DFT results

Compound & Symmetry & Case & Functional & Remark & Minimum Na–S interatomic distance in charge state -1 [Å] \\
\hline
ordered GeSe0.75S0.25 & P-1 & interstitial Na atom, alloy with ordered site occupancies & hybrid DFT (HSE06) & this charge state isn't settled & 2.65 \\